First-principles data

PBEsol gives hexagonal Cu3In2Ge (P6/mmm) a lowest optical phonon frequency at Γ (imaginary shown as negative) of 64.59 cm^-1.
PET-OMat-S (machine-learned potential) predicts that orthorhombic CsRbLi4BiSb (Pmm2) has a lowest optical phonon frequency at Γ (imaginary shown as negative) of 32.51 cm^-1.
r²SCAN+rVV10 gives Sn2GaSbS5 (R3m) (remark: doubtful: it relaxed to a cell whose proportions differ from the given one's by over 8%) a lowest optical phonon frequency at Γ (imaginary shown as negative) of 18.66 cm^-1.
PET-OMAD-S (machine-learned potential) gives trigonal ordered CdSe0.5Te0.5 (P3m1) a lowest optical phonon frequency at Γ (imaginary shown as negative) of 29.33 cm^-1.
PET-MAD-S 1.6 (machine-learned potential) gives tetragonal Zn4S2SeTe (P-4m2) a lowest optical phonon frequency at Γ (imaginary shown as negative) of 56.37 cm^-1, a Tr(κL)/3 at 300 K of 13.44 W/mK, a 300 K lattice thermal conductivity (LTC) transverse to the c axis of 14.74 W/mK, a lattice thermal conductivity parallel to c (300 K) of 10.83 W/mK and an average κL at 300 K (isotopically pure) of 14.04 W/mK.
PET-OMat-S (machine-learned potential) gives Hg3SSeTe (Imm2) a lowest optical phonon frequency at Γ (imaginary shown as negative) of 18.03 cm^-1.
PET-MAD-S 1.6 (machine-learned potential) gives tetragonal ordered CdS0.75Se0.25 (I4/mmm) a lowest optical phonon frequency at Γ (imaginary shown as negative) of 54.25 cm^-1.
r2SCAN gives orthorhombic Co2RhNi3Cd6 (Immm) a lowest optical phonon frequency at Γ (imaginary shown as negative) of 33.63 cm^-1.